First-principles data

## InP(001)-(2×2), H-covered, neutral Cd atom on In's site, one H on each dimer, 1.39 nm² cell
rev-vdW-DF2//r2SCAN+rVV10 results
remark: r2SCAN+rVV10 missed its lab check
segregation energy from the tenth atomic layer to the second atomic layer (negative if favourable): -0.31 eV
segregation energy from the tenth atomic layer to the fourth atomic layer (negative if favourable): -0.28 eV
segregation energy from the tenth atomic layer to the sixth atomic layer (negative if favourable): -0.05 eV
segregation energy from the tenth atomic layer to the eighth atomic layer (negative if favourable): -0.04 eV